{"compound": "ordered SrNi2Mg1.5Zn1.5", "space_group": "Cmmm", "method": "DFT (r2SCAN)", "average bond length from Mg to its 8 closest atoms [Å]": 2.697}
{"compound": "Mg2SiGeO6", "space_group": "C2/m", "method": "hybrid DFT (HSE06)", "average bond length from Mg to its 8 closest atoms [Å]": 2.213}